a-SiO2 with a surface OH coverage of 4.1 per nm², MoF6 adsorbed on a full inhibitor layer of (dimethylamino)trimethylsilane (bound by SiMe3(NMe2) + H* → SiC3H9* + C2H7N; 2.8 per nm²), lateral cell area 1.45 nm², under 10 Pa of gas by transition-state theory on HSE06-D3(BJ)//r²SCAN+rVV10 (remark: not checked against measurements; one patch of a glass that a learned potential made; the slab has a lower form; with estimated vibrations) -> log10 of the equilibrium fractional coverage by the intact molecule, ignoring reactions (400 °C) -9.5